Calculated properties

| Crystal | Symmetry | System | Method | Remark | Defect formation energy [eV] |
|---|---|---|---|---|---|
| PdPbF6 | R-3m, no. 166 | H_i^×, 32-atom cell, from the pure elements | MACE-MPA-0 (machine-learned potential) | - | -1.2 |
| ScCu5 | F-43m, no. 216 | Vac_Sc^×, 48-atom cell, Cu-rich | DFT-PBEsol | doubtful | 2.6 |